Simulation summary

[r2SCAN+rVV10] cubic CdMg3Te4 (P-43m), Bi_{Mg}, chemically ordered alloy: d_min(Bi–Te), q = 0 = 3.03 Å, Δr(Bi) from the lattice site, q = 0 = 0.84 Å, d_min(Bi–Te), q = -1 = 3.05 Å, Δr(Bi) from the lattice site, q = -1 = 1.13 Å